Computed values

formula & functional & remark & adsorption energy from the free atom (negative if bound) [eV] \\
\hline
a single Cu adatom on Cu(100) with Pt in a quarter of its top layer & r²SCAN+rVV10 & this method missed its lab check on metal adatoms; the added element's arrangement is assumed & -3.516 \\